DFT results

Within r2SCAN+rVV10, C2H6 adsorbed on TiN(111), with a full layer of NH in the places of the next N (coverage 1.08 per nm², intact) (remark: an idealized termination) is found to have a net Bader charge on the adsorbate of -0.01 e and a work function change on adsorption of 0.01 eV.
Within rev-vdW-DF2, cyclo[C(CH3)(SiH2)CHCHCHCH] adsorbed on Sc/Si-terminated ScSi(010) (axes c < a < b) (remark: the program warned about an electronic state) is found to have a net Bader charge on the adsorbate of -0.92 e, a work function change on adsorption (one adsorbate per 1.16 nm²) of 0.23 eV and a highest harmonic wavenumber of the adsorbate of 3102 cm-1.